Simulation summary

formula  symmetry  case  method  lattice constant a [Å]  lattice constant b [Å]  lattice constant c [Å]  density [g/cm³]  mean distance to the nearest neighbour [Å]  shortest distance from Br to its first shell of neighbours [Å]
SiH3Br  Cmc21  at 4 GPa  HSE06+D3  6.513  5.228  8.075  2.682  1.619  2.239